DFT results

crystal & system & method & remark & shortest bond length Hf-O [Å] & longest bond length Hf-O [Å] & bond length Hf-N (to the adsorbate) [Å] \\
\hline
bare (-111) surface of monoclinic HfO2 & surface Hf atom (bonded to 6 O, and to N of the adsorbate; 1.1 Å below the adsorbate-free surface's top heavy atom) beside intact adsorbed NF3, surface concentration Γ = 0.76 nm⁻² & r2SCAN+rVV10 & at best metastable, as a reacted form is lower & 2.02 & 2.24 & 2.59 \\